Calculated properties

Formula, Case, Functional, Average C–host bond length in the topmost atomic layer [Å], Mean C–host bond length with C one atomic layer below the topmost layer [Å], Mean distance from C in the third atomic layer to its bonded host neighbours [Å], "⟨d(C–host)⟩, layer 4 [Å]", d_avg of the C–host bonds with C in atomic layer 6 [Å]
clean (110)-oriented GaSb surface, "neutral C atom on Sb's site, cell cross-section 1.58 nm² parallel to the surface", r2SCAN+rVV10, 1.98, 2.04, 2.06, 2.06, 2.06